[PET-OMat-S (machine-learned potential)] tin platinum germanide SnPtGe (space group F-43m, cubic): elastic constant C11 = 111.2 GPa, elastic constant C12 = 91.14 GPa, elastic constant C44 = -3.18 GPa
[PET-MAD-S 1.6+D3(BJ) (machine-learned potential)] mercury gallium bromide HgGaBr4 (space group P-1, triclinic), at a pressure of 4.5 GPa (remark: without LO-TO splitting): highest zone-center phonon frequency = 304 cm⁻¹
[mBEEF] barium niobium oxide Ba2Nb2O7 (space group C2/m, monoclinic), uniaxial strain ∥ [010]: +3%: theoretical band gap = 4.93 eV
[DD-r²SCANH] BaPbF2Br2 (space group P4mm, tetragonal): theoretical band gap = 5.22 eV
[r2SCAN] Tl3SbS3 (space group Cm): volume = 33.0 Å³ per atom
[r2SCAN] calcium copper oxide Ca2CuO3 (space group Immm, orthorhombic), [100] axis strained by -3%, remaining dimensions unchanged: mean distance to the nearest neighbour = 2.045 Å, shortest distance from Cu to its first shell of neighbours = 1.892 Å, longest distance from Cu to its first shell of neighbours = 1.934 Å
[optB88-vdW] SnGeSi4 (space group P3m1, trigonal) (remark: doubtful: the gap is so narrow that the bands may be inverted): hole mass (harmonic mean over directions) = 0.154 m_e
[HSE06] HfPb (space group Cmcm) (remark: without LO-TO splitting): highest zone-center phonon frequency = 154 cm⁻¹